Simulation summary

1. Y$_{5}$Bi$_{4}$Te(110) slab (#87), 13.9 Å film: GAM mean density of states in a window of roughly ±0.2 eV centred on E$_{F}$ 0.270 states/eV per atom
2. ZrVTe$_{4}$ (#10): r2SCAN+rVV10 (remark: doubtful) mean density of states in a window of roughly ±0.2 eV centred on E$_{F}$ 0.369 states/eV per atom
3. InNiGe(110) slab (#216), 6.3 Å film: r2SCAN mean density of states in a window of roughly ±0.2 eV centred on E$_{F}$ 0.492 states/eV per atom
4. ZrAu$_{2}$Al$_{2}$(100) slab (#129), 8.1 Å film: r2SCAN+SOC mean density of states in a window of roughly ±0.2 eV centred on E$_{F}$ 0.555 states/eV per atom
5. Sc5SiSe4, (100) film, about 9 Å thick ({310} on the underlying cubic axes): HSE12s mean density of states in a window of roughly ±0.2 eV centred on E$_{F}$ 0.387 states/eV per atom
6. Ca, (0001) film, about 13 Å thick: HISS+SOC mean density of states in a window of roughly ±0.2 eV centred on E$_{F}$ 0.956 states/eV per atom
7. AuAg$_{3}$In(11$\bar{2}$0) slab (#160), 7.4 Å film: LDA mean density of states in a window of roughly ±0.2 eV centred on E$_{F}$ 0.281 states/eV per atom
8. CrMnIrSi(110) slab (#216), 6.2 Å film: PBEsol (remark: doubtful) mean density of states in a window of roughly ±0.2 eV centred on E$_{F}$ 0.790 states/eV per atom, degree of spin polarisation around E$_{F}$ 10.92 %, highest spin moment of any atom 3.136 Bohr magnetons
9. Zr$_{3}$Au$_{3}$Cu$_{2}$(10$\bar{1}$0) slab (#189), 5.9 Å film: r2SCAN+D3(BJ)-ATM mean density of states in a window of roughly ±0.2 eV centred on E$_{F}$ 1.258 states/eV per atom
10. NiCu$_{2}$Al(100) slab (#139), 3.5 Å film: HSE06 mean density of states in a window of roughly ±0.2 eV centred on E$_{F}$ 0.433 states/eV per atom
11. La$_{2}$YRhPd$_{2}$Sn$_{3}$(010) slab (#38), 13.1 Å film: PBEsol mean density of states in a window of roughly ±0.2 eV centred on E$_{F}$ 0.603 states/eV per atom
12. CsCl-type LaAg (Pm-3m), (110) surface, 13.3 Å film: HSE06 mean density of states in a window of roughly ±0.2 eV centred on E$_{F}$ 0.791 states/eV per atom
13. YRh$_{2}$As$_{2}$(100) slab (#129), 8.3 Å film: LDA mean density of states in a window of roughly ±0.2 eV centred on E$_{F}$ 0.598 states/eV per atom
14. Co$_{5}$Pt$_{4}$ (#139): r2SCAN mean density of states in a window of roughly ±0.2 eV centred on E$_{F}$ 0.800 states/eV per atom, degree of spin polarisation around E$_{F}$ -68.97 %, highest spin moment of any atom 2.149 Bohr magnetons
15. Y5SnSe4 (I4/m): HSE06 mean density of states in a window of roughly ±0.2 eV centred on E$_{F}$ 0.381 states/eV per atom
16. Cu$_{7}$Zn$_{2}$, (10$\bar{1}$0) thin film, about 12 Å thick, with Ni for the outermost Cu: PBEsol mean density of states in a window of roughly ±0.2 eV centred on E$_{F}$ 0.427 states/eV per atom
17. tetragonal perovskite SrNbO$_{3}$(100) slab (#140), 11.3 Å film: HSE06 mean density of states in a window of roughly ±0.2 eV centred on E$_{F}$ 0.279 states/eV per atom
18. AuCuIn(001) slab (#139), 20.4 Å film: rMS-RPBEl (remark: doubtful) mean density of states in a window of roughly ±0.2 eV centred on E$_{F}$ 0.335 states/eV per atom
19. ordered RhZn$_{2}$Ge$_{0.5}$Si$_{0.5}$(11$\bar{2}$0) slab (#187), 10.2 Å film: optB88-vdW (remark: doubtful: the cells may differ in a second way, such as a distortion that only some of them made, so their differences needn't come from the stated change) mean density of states in a window of roughly ±0.2 eV centred on E$_{F}$ 0.347 states/eV per atom
20. ordered TaNiGe$_{0.5}$Si$_{0.5}$(010) slab (#26), 14.1 Å film: BEEF-vdW mean density of states in a window of roughly ±0.2 eV centred on E$_{F}$ 0.765 states/eV per atom
21. WPt$_{12}$(001) slab (#204), 11.1 Å film: BLYP mean density of states in a window of roughly ±0.2 eV centred on E$_{F}$ 1.227 states/eV per atom
22. Ta2Te3 (P21/m), sheet, 2 layers: SCAN+rVV10 mean density of states in a window of roughly ±0.2 eV centred on E$_{F}$ 0.322 states/eV per atom
23. CuAuSn(100) slab (#139), 4.1 Å film: r2SCAN (remark: doubtful) mean density of states in a window of roughly ±0.2 eV centred on E$_{F}$ 0.363 states/eV per atom
24. MgNi$_{4}$Ga$_{3}$(10$\bar{1}$0) slab (#166), 3.6 Å film: r2SCAN mean density of states in a window of roughly ±0.2 eV centred on E$_{F}$ 0.529 states/eV per atom